HSE06 on r²SCAN geometries gives F-43m AlSb with [Cd_Al] = 1.1×10²¹ cm⁻³ (6.25% of Al sites) (periodic impurity array (q = 0), undoped r2SCAN+rVV10 latt. params., w/o SOC) (remark: this method missed its lab check) a calculated change in the band gap on doping (between the host-like band edges) of -0.086 eV.
r2SCAN meta-GGA predicts that ZnTe (F-43m) at a substitutional Na doping level of 2.8×10²⁰ cm⁻³ (Zn-site dopant fraction x = 1.56%) (periodic impurity array (q = 0), undoped r2SCAN+rVV10 latt. params., w/o SOC) (remark: the same calculation in HSE06 missed its lab check) has a calculated change in the band gap on doping (between the host-like band edges) of -0.016 eV.
LAK on r²SCAN geometries predicts that anatase TiO2 (I41/amd) with a 6.25% Ge fraction on the Ti sublattice (1.8×10²¹ cm⁻³) (non-SOC calculation, ordered array of neutral impurities, host at its undoped r2SCAN lattice constants) (remark: the same calculation in HSE06 missed its lab check; other states lie between the host-like edges) has a calculated change in the band gap on doping (between the host-like band edges) of 0.051 eV.
LAK on r²SCAN geometries predicts that diamond-structure Ge (Fd-3m) in which O replaces 1.56% of the atoms (N_O = 6.8×10²⁰ cm⁻³) (periodic array of neutral dopants, at the undoped r2SCAN lattice, site symmetry mm2, no spin-orbit coupling, conduction band edge taken at L) (remark: not checked against measurements; another form is close in energy, and other methods may prefer it; other states lie between the host-like edges) has a calculated change in the band gap on doping (between the host-like band edges) of 0.012 eV.